## CdHgS4Se2Zn4 (Cm)
SevenNet-l3i5 (machine-learned potential) results
formation enthalpy: -0.64 eV atom⁻¹

## Au8F6S (R-3)
r²SCAN results
formation enthalpy: -0.53 eV atom⁻¹

## BeCdSe2 (Pmc2_1)
r²SCAN results
formation enthalpy: -0.80 eV atom⁻¹

## B2TaW2 (P4/mbm)
MS1 results
formation enthalpy: -0.30 eV atom⁻¹

## HfNiSc (P4/nmm)
PBEsol results
formation enthalpy: -0.27 eV atom⁻¹

## Ag5Ba2BiSSe5 (Cm)
PET-MAD-S 1.6+D3(BJ) (machine-learned potential) results
formation enthalpy: -0.88 eV atom⁻¹

## InScAl3Sb5 (Imm2)
r2SCAN+SOC results
formation enthalpy: -0.31 eV atom⁻¹

## P4Ti (C2/m)
rSCAN results
remark: doubtful: it includes the strain energy of another functional's geometry
formation enthalpy: -0.46 eV atom⁻¹